First-principles data

A neutral lead-on-tellurium antisite defect (Pb_Te) (site 2 of 2) in ordered PbSe0.25Te0.75 (#65) (32-atom cell) was studied in PBEsol (remark: doubtful: the moment doesn't fit the electron count, so bands are partly filled on this k-mesh), where its net spin moment of the cell equals 0.625 μB and its largest spin moment on one atom equals 0.131 μB.

A substitutional antimony impurity at the tungsten site (Sb_W) in VMo2WTe8 (#187) (1 in 4) was studied in LDA (remark: doubtful: the moment doesn't fit the electron count, so bands are partly filled on this k-mesh), where its net spin moment of the cell equals 3.118 μB and its largest spin moment on one atom equals 0.765 μB.

A neutral nitrogen vacancy defect (v_N) (next to 2 Ta) in TaLa2N3O (#71) (35-atom cell) was studied in optPBE-vdW (remark: doubtful), where its net spin moment of the cell equals 0.006 μB and its largest spin moment on one atom equals 0.001 μB.

Within SCAN+rVV10, a substitutional lanthanum impurity at the tungsten site (La_W) in tetragonal WO3 (#129) (1 in 8) is found to have a net spin moment of the cell of 3 μB and a largest spin moment on one atom of 0.850 μB.

Within vdW-DF2, a substitutional tantalum impurity at the molybdenum site (Ta_Mo) in MoCaSr2O6 (#14) (1 in 4) is found to have a net spin moment of the cell of 1 μB and a largest spin moment on one atom of 0.178 μB.

Within r2SCAN+D3(BJ)-ATM, a substitutional oxygen impurity at the chlorine site (O_Cl) (site 3 of 3) in TiN3Cl3 (#2) (8.33% O) is found to have a net spin moment of the cell of 1 μB and a largest spin moment on one atom of 0.486 μB.

Within r2SCAN+rVV10, a neutral B vacancy (site 3 of 5) in LiB6C (Amm2) (64-atom cell) (remark: doubtful) is found to have a net spin moment of the cell of 0.333 μB and a largest spin moment on one atom of 0.035 μB.

Within PBEsol, a substitutional cobalt impurity at the zinc site (Co_Zn) (site 2 of 5) in ZnS (#8) (1 in 15) is found to have a net spin moment of the cell of 3 μB and a largest spin moment on one atom of 2.162 μB.

A substitutional copper impurity at the germanium site (Cu_Ge) in Mg2GeO4 (#227) (25% Cu) was studied in TASK, where its net spin moment of the cell equals 3 μB and its largest spin moment on one atom equals 1.109 μB.

Within PBEsol, a neutral aluminum vacancy defect (v_Al) (site 1 of 2) in Al3InP2As2 (#38) (32-atom cell) (remark: doubtful) is found to have a net spin moment of the cell of 0.173 μB and a largest spin moment on one atom of 0.013 μB.

Within PBEsol+U+SOC, a substitutional titanium impurity at the gallium site (Ti_Ga) in chalcopyrite GaCuS2 (25% Ti) is found to have a net spin moment of the cell of 1 μB, a largest spin moment on one atom of 0.804 μB and a largest orbital moment on one atom, in size of 0.027 μB.

A neutral ruthenium vacancy defect (v_Ru) in CoRuSr2O6 (#12) (40-atom cell) was studied in HSE06, where its net spin moment of the cell equals 20 μB and its largest spin moment on one atom equals 2.476 μB.

Rh substituting for Ge in rutile GeO2 (P42/mnm) (1 in 8) was studied in r2SCAN, where its net spin moment of the cell equals 1 μB.

Within optPBE-vdW, a substitutional scandium impurity at the cadmium site (Sc_Cd) in chalcopyrite CdGeP2 (#122) (1 in 8) (remark: doubtful) is found to have a net spin moment of the cell of 0.405 μB and a largest spin moment on one atom of 0.134 μB.

Within r2SCAN, a neutral chlorine vacancy defect (v_Cl) in a sheet of CuC4N2H4Cl2 (26-atom cell) is found to have a net spin moment of the cell of 1 μB and a largest spin moment on one atom of 0.355 μB.

Within r2SCAN, a substitutional silicon impurity at the phosphorus site (Si_P) in LaPS (#62) (12.5% Si) (remark: doubtful: the moment doesn't fit the electron count, so bands are partly filled on this k-mesh) is found to have a net spin moment of the cell of 0.875 μB and a largest spin moment on one atom of 0.150 μB.